Calculated properties

At the MACE-MPA-0+D3(BJ) (machine-learned potential) level, Cs3BiO4 (space group Imm2) shows a cell volume per atom of 28.0 Å^3/atom. According to DFT (r2SCAN), Ca3Au2AgAl3 (space group P-62m) (remark: doubtful) has an average DOS within approximately ±0.2 eV of the Fermi level of 0.574 states/eV per atom. At the DFT (r2SCAN) level, RhIn3 (space group P4_2/mnm) (under 6 GPa) shows an average DOS within approximately ±0.4 eV of the Fermi level of 0.253 states/eV per atom. According to hybrid DFT (HSE06), CaFe2Si2 (space group I4/mmm) (-3% [001] uniaxial strain, lateral dimensions fixed) has a magnetization M of 0.45 μ_B/atom. At the SCAN level, HfNb2MoAs4 (space group Pmm2) (lattice fixed to that of TaNb2MoAs4) shows a computed bandgap energy of 0.00 eV. At the PBEsol+DMFT level, V5Ge3 (space group P6_3/mcm) (biaxially strained by -1.5% in the (0001) plane) shows a largest long-lived d-shell local moment in the paramagnetic state of 0.548 μ_B, a maximum equal-time d-shell moment of 2.002 μ_B and a mass enhancement m*/m of 1.514. According to DFT (PBEsol), Cs4PtO4 (space group C2/m) has an average DOS within approximately ±0.2 eV of the Fermi level of 1.236 states/eV per atom. According to HSE06+D3, C12H12N2Te2 (space group P-1) (under 3 GPa) has a cell length a of 6.437 Å, a lattice parameter b of 7.116 Å, a unit-cell parameter c of 7.344 Å, a ρ of 2.658 g/cc and a mean nearest-neighbour (NN) spacing of 1.213 Å.